formula	space group	case	method	remark	result
RbLiSe	P-6m2, #187	-	r2SCAN	-	computed Eg (direct) 2.583 eV
WAs	P4/nmm, #129	-	LDA	-	computed E_gap 0.00 eV
InAgSn8	C222, #21	-	LDA	-	DOS within ~0.2 eV of EF 0.491 states/eV per atom
ZrVNb2	Imm2, #44	-	r2SCAN	-	V/N 18.5 A^3/atom
KAgSiF6	P312, #149	-	r2SCAN	without LO-TO splitting	highest-frequency Γ mode without LO–TO splitting 705 1/cm
TiSnS2Te2	C2, #5	-	PBEsol	-	compression modulus 8 GPa
Rh2PtInB	P4/mmm, #123	-	LDA	doubtful: the average over energy may be far from the value at the Fermi level itself, and can even change the other way	DOS within ~0.2 eV of EF 0.190 states/eV per atom
Hf4SnPbAs6	I-42m, #121	biaxially strained by +0.8% in the (100) plane	optB88-vdW	doubtful	DOS within ~0.4 eV of EF 0.404 states/eV per atom
Mo4Pt3Rh	Cmm2, #35	-	vdW-DF-cx	doubtful: it includes the strain energy of another functional's geometry	ΔEf -0.34 eV per atom
NaIrSeS	Cm, #8	-	HISS+SOC	-	V/N 19.1 A^3/atom
ordered BaSe0.5Te0.5	P4/mmm, #123	-	r2SCAN50	-	computed Eg (direct) 4.712 eV
Mn6MoW2	Fmmm, #69	-	PBEsol	doubtful: it relaxed to a cell whose proportions differ from the given one's by over 8%	net spin moment 0.77 μB/atom